Compound  System  Functional  Remark  Fraction of the band's vibrational character from the assigned motion [%]
amorphous SiO2 with 4.1 OH per nm²  band of the rock of SiH2 bonded to I and O (mixed with the skeletal bend at SiH2 bonded to I and O; twist of SiH2 bonded to I and O; one mode per cell) at the reacting site after the step O-H* + SiH2I2 → O-SiH2I* + HI, 1.5 nm² cell  r2SCAN+rVV10  one small patch, and a learned potential made the glass; the product may have lower forms  60
H–Si(111) (one Si–H bond per surface Si)  band of the Si-Si stretch of Si bonded to three C and Si (mixed with the motion of the slab's own bonds; one mode per cell) at the reacting site after the step Si-H* + SiMe3(NMe2) → Si-SiMe3* + HNMe2, 1.2 nm² surface cell  r2SCAN+rVV10  the product may have lower forms; less sure, as it couples to atoms that were held  60